{"compound": "Mg₆Se₅S", "space_group": "C2/m", "method": "r2SCAN", "dominant Raman mode frequency [cm-1]": 243, "strongest Raman peak area as % of total spectral area": 27, "Raman scattering efficiency S of the strongest mode [×10⁻⁹ per cm per sr]": 7.7, "Raman scattering efficiency integrated over the whole spectrum [×10⁻⁹ per cm per sr]": 29, "average electronic permittivity ε_el": 5.61}
{"compound": "barium tungstate-II", "system": "at 600 K", "method": "r2SCAN", "lattice thermal conductivity along the a axis [W/m·K]": 0.93, "κ_L along b [W/m·K]": 1.0, "κ_L,c [W/m·K]": 0.75}
{"compound": "Ca₂NiRuO₆", "space_group": "C2/m", "method": "r2SCAN+U", "remark": "has imaginary modes; may be too low, without LO-TO splitting", "maximum phonon frequency [cm-1]": 707}
{"compound": "Sm₂O₂Te", "space_group": "I4/mmm", "system": "at 600 K", "method": "r2SCAN", "force from third-order IFCs as % of that from second-order IFCs at classical thermal displacements": 21, "percentage contribution of four-phonon processes to the scattering of heat-carrying phonons": 20, "percentage contribution of tunneling to thermal conductivity": 6}